{"compound": "Pd₈Sc", "space_group": "I4/mmm", "method": "DFT-r2SCAN", "density [g/cm³]": 10.84, "mean distance to the nearest neighbour [Å]": 2.778, "lattice constant a [Å]": 8.362, "lattice constant c [Å]": 3.927, "mean distance from the Sc site to its 12 nearest neighbours [Å]": 2.782}